With HSE, we obtain for trigonal BeMgSiC2 (P3m1) a theoretical bandgap energy of 2.2 eV. With r2SCANh, we obtain for rhombohedral Ti2TaPoP6O24 (R3) (remark: the magnetic order is undecided) a max. atomic moment of 0.12 Bohr magnetons and a magnetisation μ_0M of 0.00 T. With HSE, we obtain for Mg6Zn14UTe3O32 (C2) an E_f of -1.8 eV per atom. Calculations on the (010) surface of HoPdGa2 (Cmcm) (another cut) with r²SCAN yield a work function of 4.4 eV.